| compound | space group | system | method | remark | result |
|---|---|---|---|---|---|
| Mg2CdO3 | I4/mmm | (110) surface, 6.7 Å film | PBE0@PBE | - | theoretical minimum direct energy gap 4.487 eV |
| Co3O4 (tricobalt tetraoxide) | I41/amd | In dopant on a Co site (6-fold site), 1 of 12 replaced | PBEsol | - | maximum atom-resolved spin moment 2.328 μ_B |
| Nb1 S4 W1 | Cm | two-dimensional structure, 3 ML | r2SCAN+rVV10 | - | theoretical band gap 0.00 eV |
| Ba2TiO4 (dibarium titanate) | I4/mmm | (001)-oriented surface, film 20.2 angstroms in thickness | r2SCAN | - | ionisation energy 3.32 eV |
| Al1 In3 P4 | P-43m | - | PBE | - | mixing energy relative to AlP and InP in the F-43m structure 10.90 meV per atom |
| C2 Mg1 Y2 | P-6m2 | (11-20)-oriented surface, film 3.7 angstroms in thickness | r2SCAN | - | vacuum work function 3.08 eV |
| C1 Nb2 P1 | P63/mmc | neutral P-on-C antisite defect, calculated in a cell of 32 atoms | r2SCAN | - | N(E) within ~0.4 eV of E_F 0.349 states/eV per atom |
| Ir2 Ni1 Si6 | Immm | - | r2SCAN+rVV10 | doubtful: it includes the strain energy of another functional's geometry | ΔH_f -0.50 eV/atom |